## Mo6IrSi (Pm-3), (221) surface
PBEsol results
work function φ: 4.31 eV

## Na2Nd3Te2Se3 (R3m)
r2SCAN results
E_form: -1.82 eV/atom

## zeta-C3V4
r2SCAN results
mass per unit volume: 5.85 g/cm³
E_hull (compound itself excluded from the hull): 60 meV atom⁻¹
cohesion energy: 6.51 eV/atom
total DOS at the Fermi energy: 0.42 per eV per atom

## ScPSe4 (P21)
G0W0 from r²SCAN (with r²SCAN's spin-orbit coupling added) results
computed min. direct gap (G0W0, incl. SOC): 2.64 eV
computed energy difference between the lowest direct and fundamental quasiparticle gaps (G₀W₀ including spin–orbit coupling): 0.04 eV

## MgCd7Te8 (F-43m)
r²SCAN+rVV10 results
bulk modulus K: 42 GPa

## tetragonal CuLi4Si2Zn (P-4m2)
r2SCAN results
shear modulus of elasticity: 56 GPa
E-modulus: 131 GPa

## monoclinic SeTe2 (001) (P21/c)
r2SCAN results
ionization potential: 4.96 eV

## Mg(IO3)2 (Pa-3)
r2SCAN results
computed band-gap energy: 4.12 eV